{"compound": "one I atom replacing one Sc atom 4.8 Å under the Sc-terminated (010) face of ScSi", "system": "axes c < a < b", "method": "RPBE on rescaled rev-vdW-DF2 geometries", "remark": "the same calculation in rev-vdW-DF2 missed its lab check on pure metals; run without spin, though it may be magnetic; metastable, as a structure with a displaced host atom lies lower", "substitution energy (I taken from gaseous HI minus ½ H2, Sc returned to solid Sc) [eV]": 4.36}
{"compound": "molybdenum nitride (MoN)", "space_group": "Pnma", "system": "Re dissolved, rich limits set by the pure elements or spontaneous vacancies, ignoring other compounds", "method": "r²SCAN", "remark": "not checked against measurements; the perfect host can distort, which makes this less sure; this route is in doubt", "equilibrium activation energy of diffusion as an interstitial, from its most stable site (Mo-rich) [eV]": 10.50, "equilibrium activation energy of diffusion as an interstitial, from its most stable site (N-rich) [eV]": 11.53}
{"compound": "Ti3SiC2", "space_group": "P6_3/mmc", "system": "Ca diffusing by the vacancy mechanism, on Si's site, paired with a vacancy of Si", "method": "r²SCAN", "Bader charge of Ca (in the lowest state) [e]": 0.92, "magnetic moment of Ca (in the lowest state) [μB]": 0, "relaxation volume (in the lowest state) [Å³]": 10.2, "shortest Ca-Ti distance (in the lowest state) [Å]": 2.80, "shortest Ca-Si distance (in the lowest state) [Å]": 3.05, "shortest Ca-C distance (in the lowest state) [Å]": 3.61}
{"compound": "a-Ga-Zn-O (cation ratio Ga:Zn = 1:2)", "system": "Ga atom (neighbours O at 1.81, 1.82, 1.88 and 1.90 Å; nearest metal Zn at 2.78 Å; 4.67 Å from the defect) at an O vacancy holding one H (charge 0; as H on metal; the missing O was bonded to 2 Ga and 1 Zn; nearest metals Zn at 1.7 Å, Ga at 2.1 Å, Ga at 2.1 Å, Ga at 3.4 Å and Zn at 3.4 Å)", "method": "HSE06 on r2SCAN geometries", "remark": "a learned potential made the glass; it may ionize in a larger cell; this form is never the stable one in HSE06", "net s spin on the atom (in its PAW sphere) [electrons]": 0.002, "net p spin on the atom (in its PAW sphere) [electrons]": 0.002, "net d spin on the atom (in its PAW sphere) [electrons]": 0.001}